Mn3O in P4/nmm, No. 129 was studied in r2SCAN (remark: the magnetic order is undecided), where its net spin moment equals 1.1 Bohr magnetons per atom.
Mg23RuMo8O48 in R3 (start: r²SCAN) was studied in GW (G0W0 from r2SCAN), where its computed energy band gap equals 1.8 eV.
Ta4C3Sb2 in P-3m1, No. 164 was studied in r2SCAN+rVV10, where its E_form equals -0.5 eV atom⁻¹.
Be2GaAlSbAsTe2 in P21, No. 4 was studied in r2SCAN+rVV10, where its mass density equals 4.90 g/cc, its energy above the lowest-energy combination of other phases equals 49 meV atom⁻¹ and its energy of cohesion equals 3.56 eV atom⁻¹.
NaHfTa4Bi in P4/nmm, No. 129 was studied in r2SCAN+rVV10, where its modulus of rigidity (G) equals 27 GPa and its Young's modulus E equals 71 GPa.
Within r2SCAN+rVV10, Ga5B3P8 in P-4, No. 81 is found to have an E_form of -0.4 eV atom⁻¹.
Within HSE06, Cs2MgSiS4 in C2/c, No. 15 is found to have a computed direct band gap of 3.65 eV, a mass density of 3.12 g/cc and an energy above the lowest-energy combination of other phases of 64 meV atom⁻¹.
Zn10Sn3O13 in P-3m1, No. 164 was studied in HSE06, where its computed energy band gap equals 2.6 eV.
KBiO3 in P-31c, No. 163 was studied in HSE06, where its computed direct band gap equals 2.69 eV and its bandgap calculated with spin–orbit coupling (SOC) equals 2.69 eV. In the lab, KBiO3 (phase not stated) shows a band gap of 2.04 eV.
Within r2SCAN, the (21-1) face of HfNbO4 in P21/c, No. 14 is found to have an Ead (intact NH3, r2SCAN) of -1.32 eV.
The (105) surface of SrIr2As2 in I4/mmm was studied in r2SCAN, where its surface energy per unit area equals 0.7 J/m2.
Tl2Hf7N6 in R-3m, No. 166 was studied in r2SCAN, where its net spin moment equals 0.0 Bohr magnetons per atom.
MnCu3Sb2 in P4mm, No. 99 was studied in r2SCAN, where its atomic volume equals 17 Å³/atom.
Within r2SCAN, Sr15GeO16 in R3m is found to have an atomic volume of 17 Å³/atom.
Within r2SCAN, Y8Rh3Pd21 in P-6m2, No. 187 is found to have a net spin moment of 0.0 Bohr magnetons per atom.
Within r2SCAN+rVV10, Rb4MgO3 in P21/c, No. 14 is found to have an atomic volume of 22 Å³/atom.
Sc5Te4Se4 in P2/c, No. 13 was studied in r2SCAN+rVV10, where its E_form equals -1.6 eV atom⁻¹.
Within HSE06, Al2GeS in I-42d, No. 122 is found to have an atomic volume of 22 Å³/atom.
Y2AgAlO5 in P-6m2, No. 187 was studied in r2SCAN, where its DOS effective mass of electrons mde equals 0.75 m0, its hole DOS mass equals 12.02 m0, its minimum energy separation to the next conduction band for states near the CBM equals 1.16 eV, its lightest principal electron mass equals 0.64 m0, its largest principal value of the conduction-band effective mass tensor equals 0.93 m0 and its absolute CBM offset between spin channels equals 0.00 eV.
ZrSn(BO3)2 in R-3 was studied in HSE06, where its computed direct band gap equals 4.64 eV.
Within r2SCAN, Ni2CuZn in P4/mmm, No. 123 is found to have a mass density of 9.09 g/cc, an energy above the lowest-energy combination of other phases of 28 meV atom⁻¹, an energy of cohesion of 3.77 eV atom⁻¹ and a DOS(EF) of 0.62 per eV per atom.
Ca3MgCdSb2Te2 in R3m, No. 160 was studied in r2SCAN+rVV10, where its mass density equals 4.65 g/cc, its energy above the lowest-energy combination of other phases equals 2 meV atom⁻¹ and its energy of cohesion equals 3.52 eV atom⁻¹.
Within r2SCAN+rVV10, CuBe2GaTe4 in I-42m, No. 121 is found to have a mass density of 5.58 g/cc, an energy above the lowest-energy combination of other phases of 18 meV atom⁻¹ and an energy of cohesion of 3.49 eV atom⁻¹.
K4Cu2Te2S in P-1, No. 2 was studied in r2SCAN, where its E_form equals -0.9 eV atom⁻¹.
The (110) face of tetragonal Na3SbS4 was studied in r2SCAN, where its surface energy per unit area equals 0.3 J/m2.
Within r2SCAN, the (0001) face of Zr2PbN in P63/mmc, No. 194 is found to have a surface energy per unit area of 1.2 J/m2.
Within r2SCAN+rVV10, GdInBr6 in C2, No. 5 is found to have an E_form of -1.5 eV atom⁻¹.
Within r2SCAN+rVV10, CeNi3 in Pm-3m, No. 221 is found to have a mass density of 9.39 g/cc, an energy of cohesion of 4.95 eV atom⁻¹ and a DOS(EF) of 0.523 per eV per atom.
CuSiO3 in C2/m, No. 12 was studied in r2SCAN+U+rVV10, where its mass density equals 3.34 g/cc and its energy above the lowest-energy combination of other phases equals 73 meV atom⁻¹.
The (310) surface of ScHf6Zr3N12 in P2/m (slab: large) was studied in learned potential, on a structure that it relaxed and DFT didn't, where its S adsorption energy from a machine-learned potential (geometry optimized with that potential, not DFT) equals -1.66 eV.
Within r2SCAN, LaTaO4 in Pbcn is found to have a mass density of 7.15 g/cc and an energy of cohesion of 7.39 eV atom⁻¹.
SrCaO2 in P4/mmm, No. 123 was studied in r2SCAN0, where its atomic volume equals 15 Å³/atom.